Calculated properties

* PtAuSn₈ (space group C222, No. 21): PET-OMat-S (machine-learned potential) formation energy per atom -0.2 eV atom⁻¹